Calculated properties

compound & symmetry & system & theory & surface energy γ̄ (mean of top and bottom surfaces) [J m-2] & mean tensile surface stress averaged over in-plane directions [N/m] \\
\hline
hexagonal W-Ru compound WRu7(10-11) & P-6m2, #187 & top layer 2 Ru, then 2 Ru and WRu and, on the other side, top layer 2 Ru, then WRu & DFT-r2SCAN & 3.31 & 3.9 \\
tetragonal La-Mg-Cu compound La2MgCu2(1 0 0) & P4/mbm, #127 & top layer Mg, then Cu and, on the other side, top layer Cu, then La & DFT-r2SCAN & 1.03 & 0.4 \\